According to revPBE+D3, the magnesium cadmium zinc oxide MgCd₃Zn₃O₇ (Cm, No. 8) (under uniaxial strain of +1.6% in the [001] direction) has an electron effective mass of 0.13 electron masses.